At the PET-OMat-S (machine-learned potential) level, BaSrAlTaO₆ in #216 (remark: doubtful: the cell and its end members may not have kept one structure) shows an energy of mixing from Sr2AlTaO6 and Ba2AlTaO6 in the Fm-3m structure of 8.011 meV/atom.